First-principles data

| crystal | system | method | remark | result |
|---|---|---|---|---|
| SiO$_2$(101) (α-cristobalite, single SiOH: 4.9 nm⁻²) | C atom (in C4H13N2O3Si; bonded to 3 H and N; one of 4 alike) of the adsorbed product of the step O-SiH(NMe2)2* + O3 → O-Si(NMe2)2(OOOH)* (earlier: SiH(NMe2)3 binds at O-H and loses NMe2 as HNMe2), areal coverage of 0.61 per square nanometer | r²SCAN on r²SCAN+rVV10 geometries | the product may have lower forms | Q$_{Bader}$ of C (ground state) 0.30 e; final-state Bader charge of C, including the core-hole charge -0.77 e; ΔN$_{Bader}$ of the adsorbate (core-hole state minus ground state, overestimates charge transfer) 0.07; highest minus lowest initial-state C 1s core-level shift (CLS) among like atoms 0.38 eV |
| m-HfO$_2$ | complex formed by a Sr-on-Hf substitution and a S-on-O substitution, charge +1, spin 1/2, on the O site with 3 Hf at a mean 2.08 Å, about C1 symmetry, nucleus: O with 4 Hf at 2.12 to 2.28 Å, 2.8 Å from the atom with the most spin | HSE06 | this charge is never the stable one | ¹⁷O Fermi contact term -4.62 MHz; ¹⁷O dipolar hyperfine coupling T (A∥ = a$_{iso}$ + 2T) -2.19 MHz; ¹⁷O nuclear quadrupole coupling e²Qq/h -1.09 MHz; nuclear quadrupole coupling asymmetry η 0.42; atomic spin population (Voronoi partitioning) 0.013 electrons; site-projected net spin of s character (PAW sphere) 0.001 electrons |